DFT results

ordered ThAs0.75P0.25 [Im-3m, #229] / r²SCAN (remark: doubtful: the cell and its end members may not have kept one structure) / mixing energy relative to ThP and ThAs in the Pm-3m structure: 8.171 meV/atom